Calculated properties

crystal; symmetry; system; measured; theory; remark; result
cubic Mn2IrIn; F-43m; -; -; SevenNet-l3i5 (machine-learned potential); -; volume per atom 15.2 Å^3/atom
rhombohedral ZrMnZn3Hg; R3m; uniaxial strain ∥ [0001]: +0.8%; -; r2SCAN; -; "electronic density of states near the Fermi level (within about 0.2 eV) 0.598 states/eV per atom; spin polarization near the Fermi level -24.82 %; highest spin magnetic moment among all atomic sites 3.823 μB"
Sr2C3; Pnnm; -; -; HSE06; -; volume per atom 20.2 Å^3/atom
Ga3AlAs3Sb; R3m; -; -; N12; -; E_f -0.25 eV/atom
In5N2As2Sb; R3m; +2% uniaxial strain along [0001], other dimensions held; -; SOGGA; -; calculated band-gap energy 0.00 eV
tetragonal CoAu7Si2; I4/mmm; lattice fixed to that of CoPt7Si2; -; PBEsol+SOC; -; "highest spin magnetic moment among all atomic sites 1.632 μB; largest magnitude of the atomic orbital moment μ_L 0.083 μB"
rhombohedral UCdO4; -; +4.5% biaxial strain parallel to (0001), zero out-of-plane strain; -; r2SCAN; without LO-TO splitting; highest optical phonon frequency at Γ 642 1/cm
monoclinic Cd3Zn3S2Te4; Pm; -; -; Stillinger-Weber (force field); -; bulk modulus 60 GPa
monoclinic Sc4ZrO; C2/c; uniaxial strain ∥ [100]: +4.5%; -; r2SCAN; -; "electronic density of states near the Fermi level (within about 0.4 eV) 1.098 states/eV per atom; strain-induced change in total energy 14.56 meV per atom; uniaxial stress (tension positive) 5.122 GPa"
trigonal TiSn3S2Se4Te2; P3m1; -; -; HSE06+D3(BJ); doubtful: it includes the strain energy of another functional's geometry; E_f -0.31 eV/atom
trigonal NaScSe2; P3m1; lattice fixed to that of CuScSe2; -; r2SCAN; -; "directional harmonic mean hole mass ⟨1/m_h*⟩⁻¹ 0.852 m_e; c11 124.3 GPa; c12 76.33 GPa; c13 93.73 GPa; c33 130.7 GPa"
trigonal MgLaNi2Sb2; P-3m1; -; -; MS0; -; electronic density of states near the Fermi level (within about 0.2 eV) 0.464 states/eV per atom
tetragonal Co7GeSi6; P4/mmm; -; -; r2SCAN; -; "electronic density of states near the Fermi level (within about 0.4 eV) 0.380 states/eV per atom; spin polarization near the Fermi level -40.16 %; highest spin magnetic moment among all atomic sites 0.887 μB"
MgHf3N; Pm-3m; -; -; LDA; -; lowest q = 0 optical phonon frequency ν_opt (minus sign if imaginary) 133.3 1/cm
tetragonal SrVNiAs2; I-4m2; -; -; MACE-MPA-0 (machine-learned potential); -; bulk modulus 60 GPa
ZnGa4As4S; R3m; -; -; EV93; -; calculated band-gap energy 1.07 eV
tetragonal Ni3Pt4Cu; P4/mmm; at 2.5 gigapascals; -; CHGNet 0.3.0 (machine-learned potential); -; volume per atom 13.3 Å^3/atom
WC-type zirconium monotelluride; -; uniaxial strain ∥ [1-100]: -3%; -; HSE06; -; electronic density of states near the Fermi level (within about 0.2 eV) 0.074 states/eV per atom
tetragonal IrCu2Ni; I4/mmm; -; -; r2SCAN; -; net magnetization 0.34 μB/atom
Ni2FeCo; I-4m2; -; "Fe0.25Co0.25Ni0.5 (alloy, Fm-3m): magnetic anisotropy constant 0.0004 MJ/m³ (293 K, K1; composition in %)"; PBEsol; -; "electronic density of states near the Fermi level (within about 0.2 eV) 1.027 states/eV per atom; average band velocity magnitude at E_F 2.545 10⁵ m/s; spin polarization near the Fermi level -65.77 %; highest spin magnetic moment among all atomic sites 2.586 μB; MAE per atom (> 0 for easy axis) 0.010 meV per atom; MAE per unit volume (positive for easy-axis anisotropy) 0.158 MJ/m³"
B2 NiMn; -; -; -; r2SCAN; -; net magnetization 2.42 μB/atom
cubic Hf4Rh4Sb3As; P-43m; lattice fixed to that of Ti4Rh4Sb3As; -; r2SCAN; doubtful: two programs disagree under PBEsol; electron effective mass m* 0.86 m_e
orthorhombic Zr2Si2CGe3; Cmm2; -; -; SOGGA; -; calculated band-gap energy 0.00 eV
orthorhombic Ag2MgCl2Br2; Cmmm; -; -; PBEsol; -; "Voigt–Reuss–Hill shear modulus 10.31 GPa; modulus of elasticity (Hill average) 28.21 GPa; Hill-averaged Poisson ratio 0.368; isotropic aggregate V_P 3.232 km s⁻¹; polycrystalline transverse sound velocity 1.476 km s⁻¹"
monoclinic Pt3TaTeSe7; Pm; -; -; r2SCAN+D3(BJ); -; E_f -0.50 eV/atom
InAl3PAs3; Pmm2; -; -; PBEsol; -; volume per atom 23.5 Å^3/atom
tetragonal Sn2ZnBi2; I4/mmm; -; -; r2SCAN; -; volume per atom 29.2 Å^3/atom
monoclinic Rb2SrCaAsP; Pm; uniaxial strain ∥ [100]: +3%, transverse dimensions constant; -; HSE06; -; electron effective mass m* 0.24 m_e
monoclinic MgMnW2O8; P2; all spins aligned parallel; -; PBEsol+U; doubtful: the cell isn't fully relaxed; net magnetization 0.42 μB/atom
rhombohedral CsAlS2; R-3m; -; -; r2SCAN; -; volume per atom 23.2 Å^3/atom
rhombohedral NiF3 (nickel trifluoride); R-3; -; -; LDA; -; net magnetization 0.25 μB/atom
monoclinic K4ThSe4; C2/m; -; -; HSE03; -; calculated band-gap energy 2.52 eV